GGA-PBEsol gives CaSrSn2O6 in P4/mmm, #123 a lowest optical phonon frequency at Γ (imaginary shown as negative) of -127.2 1/cm, an average high-frequency dielectric constant of 4.230, an orientationally averaged refractive index in the long-wavelength limit of 2.057 and an optical birefringence (extraordinary minus ordinary) of 0.000. r²SCAN+D3(BJ) predicts that InGaSe2 in R3m, #160 (at a pressure of 4 GPa) has a lowest optical phonon frequency at Γ (imaginary shown as negative) of 51.70 1/cm. PBEsol+U gives FeAsI in Pmn21, #31 a lowest optical phonon frequency at Γ (imaginary shown as negative) of 113.1 1/cm. PET-MAD-S 1.6 (machine-learned potential) predicts that Si5C3Ge2 in P3m1, #156 has a lowest optical phonon frequency at Γ (imaginary shown as negative) of 28.90 1/cm. GGA-PBE predicts that tetragonal WSi2 in I4/mmm, #139 has a lowest optical phonon frequency at Γ (imaginary shown as negative) of 252.8 1/cm. rigid-ion Morse (force field) predicts that MgZnO2 in Cmmm (-0.8% biaxial strain in the (001) plane) has a lowest optical phonon frequency at Γ (imaginary shown as negative) of 61.07 1/cm. PET-OMat-S+D3(BJ) (machine-learned potential) gives LuScAlN3 in Imm2, #44 a lowest optical phonon frequency at Γ (imaginary shown as negative) of -161.2 1/cm. GGA-PBEsol gives InScN2 in P3m1, #156 (with the lattice vectors of InAlN2) a lowest optical phonon frequency at Γ (imaginary shown as negative) of 79.76 1/cm and an average high-frequency dielectric constant of 6.494.